Calculated properties

Calculations on one B atom captured by the C monovacancy in TiC (Fm-3m, no. 225) (B next to 6 Ti) with r2SCAN yield a shortest boron-titanium distance of 2.21 angstrom and a B–vacancy distance (vacancy on the nearest ideal C site) of 0.00 angstrom. Calculations on one B atom captured by the Al monovacancy in Al₃Ti (I4/mmm, no. 139) (the lowest of the inequivalent Al sites, B next to 4 Ti and 8 Al) with r2SCAN yield a shortest boron-titanium distance of 2.48 angstrom, a shortest boron-aluminum distance of 2.87 angstrom and a B–vacancy distance (vacancy on the nearest ideal Al site) of 0.00 angstrom.